bare rutile SnO2(110), reaction Sn(tfac)3* + Htfac(g) → Sn(tfac)4* + H* (on O) (tfac = trifluoroacetylacetonate) at a top Sn atom (originally bonded to 5 O), 1.29 nm² cell
functional: r2SCAN+rVV10
remark: not checked against measurements; a state may be metastable; crowded by its periodic images; sensitive to the slab's thickness
reaction energy of the ligand's uptake: -1.02 eV